Computed values

compound & symmetry & theory & remark & maximum zone-center phonon frequency (no LO-TO splitting) [cm⁻¹] \\
\hline
Al7NAs6 & R3m, #160 & PET-OMat-S (machine-learned potential) & without LO-TO splitting & 684 \\